{"formula": "ZrVP", "sg": "I4/mmm, #139", "xc": "DFT-PBEsol", "elastic constant C33 [GPa]": 326.4, "elastic constant C44 [GPa]": 106.3, "Poisson's ratio (Hill average)": 0.288}
{"formula": "AgCu2InSe4", "sg": "I-42m, #121", "xc": "DFT-PBEsol", "elastic constant C33 [GPa]": 78.11, "elastic constant C44 [GPa]": 16.81, "Poisson's ratio (Hill average)": 0.419}
{"formula": "Zr4AuGe", "sg": "I422, #97", "xc": "hybrid DFT (HSE06)", "elastic constant C33 [GPa]": 155.3, "elastic constant C44 [GPa]": 59.87, "Poisson's ratio (Hill average)": 0.390, "longitudinal speed of sound in a polycrystal [km/s]": 4.397, "transverse speed of sound in a polycrystal [km/s]": 1.868, "elastic Debye temperature [K]": 229.4}
{"formula": "TiTa3V2N6", "sg": "R32", "xc": "DFT-PBEsol", "elastic constant C33 [GPa]": 694.2, "elastic constant C44 [GPa]": 179.0, "Poisson's ratio (Hill average)": 0.247, "longitudinal speed of sound in a polycrystal [km/s]": 7.407, "transverse speed of sound in a polycrystal [km/s]": 4.295, "elastic Debye temperature [K]": 667.7}
{"formula": "KLiSe", "sg": "P4/nmm, #129", "xc": "DFT (LDA)", "elastic constant C33 [GPa]": 49.82, "elastic constant C44 [GPa]": 15.42, "Poisson's ratio (Hill average)": 0.253, "longitudinal speed of sound in a polycrystal [km/s]": 4.291, "transverse speed of sound in a polycrystal [km/s]": 2.469, "elastic Debye temperature [K]": 289.0}
{"formula": "B4P2AsSb", "sg": "R3m, #160", "xc": "DFT-PBEsol", "elastic constant C33 [GPa]": 347.9, "elastic constant C44 [GPa]": 111.5, "Poisson's ratio (Hill average)": 0.158, "Vickers hardness (empirical estimate) [GPa]": 18.78, "longitudinal speed of sound in a polycrystal [km/s]": 8.138, "transverse speed of sound in a polycrystal [km/s]": 5.185}
{"formula": "LiY2C3O9F", "sg": "P-6m2", "xc": "DFT-PBEsol", "elastic constant C33 [GPa]": 211.1, "elastic constant C44 [GPa]": 24.23, "highest zone-centre vibration of the computed cell [cm⁻¹]": 1513, "Poisson's ratio (Hill average)": 0.325, "longitudinal speed of sound in a polycrystal [km/s]": 6.749, "transverse speed of sound in a polycrystal [km/s]": 3.433}
{"formula": "ZrCuSn", "sg": "P63mc, #186", "xc": "DFT-PBEsol", "elastic constant C33 [GPa]": 165.4, "elastic constant C44 [GPa]": 80.64, "Poisson's ratio (Hill average)": 0.256, "longitudinal speed of sound in a polycrystal [km/s]": 5.046, "transverse speed of sound in a polycrystal [km/s]": 2.888, "elastic Debye temperature [K]": 362.7}